quartz (SiO2) (P3_221, #154), C_O–P_Si complex, charge +1, spin 1, about C1 symmetry, nucleus: P with 3 O at 1.53 Å and 1 C at 1.71 Å, part of the defect, 1.71 Å from the atom with the most spin / r²SCAN on HSE06 geometries (remark: the isotropic part lacks core polarization) / isotropic ³¹P hyperfine coupling a: -74.0 MHz / axial ³¹P hyperfine coupling b (A∥ = a + 2b): -5.53 MHz
In1 P1, point defect V_In, charge -2, spin 1/2, about C3v symmetry, nucleus: P with 4 In at 2.56 to 2.58 Å, 4.08 Å from the atom with the most spin, mean of 3 alike / DD-PBE0 on HSE06 geometries (remark: the isotropic part lacks core polarization) / isotropic ³¹P hyperfine coupling a: 30.3 MHz / axial ³¹P hyperfine coupling b (A∥ = a + 2b): 15.9 MHz
zinc-blende GaP (F-43m), vacancy of Ga next to a vacancy of P, charge -1, spin 1/2, about Cs symmetry, nucleus: P with 4 Ga at 2.36 to 2.37 Å, 5.84 Å from the atom with the most spin, mean of 2 alike / PBEsol on HSE06 geometries (remark: this charge is never the stable one; the isotropic part lacks core polarization; in a test radical the isotropic part was over 25% off the all-electron value) / isotropic ³¹P hyperfine coupling a: 25.0 MHz / axial ³¹P hyperfine coupling b (A∥ = a + 2b): 2.95 MHz